DFT results

NaEuCl₃ in Cmcm by r2SCAN+rVV10 => formation energy from the elements -2.5 eV per atom
SrAcCuH₆ in Cm by r2SCANh => formation energy from the elements -0.5 eV per atom